Simulation summary

trigonal HfTe2(0001) grown on tetragonal Ca4As2O(101) by r²SCAN+rVV10 => shortest distance across 3.01 Å, interface dipole 1.74 eV